| formula | case | functional | remark | result |
|---|---|---|---|---|
| clean Ru(0001) | reaction Ru(tmm)(CO)3 → Ru(tmm)(CO)3* (between the inhibitors; Ru(tmm)(CO)3 = tricarbonyl(trimethylenemethane)ruthenium) at a full inhibitor layer of pivalic acid (bound by tBuCOOH → C5H9O2* + ½ H2; 3.8 per nm²), less one molecule per cell,, 1.57 nm² cell | rev-vdW-DF2//r2SCAN+rVV10 | not checked against measurements; the inhibitors move aside, over an unknown barrier | energy change of reaction from isolated reactants to adsorbed products -1.90 eV |
| surface reaction MoOCl₄(ads) + Zn(ads) → MoOCl₃(ads) + ZnCl(ads) on Mo(110) | - | RPBE//rev-vdW-DF2 | this method puts whole depositions too far uphill | reaction energy relative to isolated adsorbed species, without coadsorbate interactions -0.37 eV |
| amorphous SiO2 of ordinary density, built by bond switching | reaction Si-O + NH3 → Si-NH2 + H-O of one molecule with one Si-O bond, at one 1.61 Å bond picked as typical, with the attacked Si bonded to 4 O, and the leaving O to 2 Si at an angle of 132° to the bond | rev-vdW-DF2 on r2SCAN+rVV10 geometries | the same calculation in r2SCAN+rVV10 missed its lab check on reaction energies; the glass is a bond-switching model; the attacked bond doesn't fully break | product-state energy with the free molecule plus empty glass as the zero of energy (negative = more stable) 1.36 eV |
| bare TiN(100) | reaction SiH3(NSi2H6) → SiH3* + NSi2H6*, 1.16 nm² cell | RPBE//r2SCAN+rVV10 | not checked against measurements; the product isn't quite the equation's | energy change of reaction from isolated reactants to adsorbed products 0.19 eV |
| N₂H₄(ads) → NH₂NH(ads) + H(ads) on the W(110) surface | - | rev-vdW-DF2 | not checked against measurements | reaction energy relative to isolated adsorbed species, without coadsorbate interactions -1.33 eV |
| bare Cu(111) | reaction BuNH2 → C4H10N* + H* (by N-H scission; BuNH2 = butylamine), 0.88 nm² cell | r2SCAN+rVV10 | not checked against measurements | reaction energy with the products still adsorbed and the surface annealed, referenced to the separated reactants -0.77 eV |
| SiH₂Br₂* → SiHBr₂* + H* on the Si/Ti-terminated C54-TiSi₂(131) surface (lattice parameters a < b < c) | - | optB88-vdW//rev-vdW-DF2 | not checked against measurements; an adsorbate has partly split | reaction energy relative to isolated adsorbed species, without coadsorbate interactions -0.43 eV |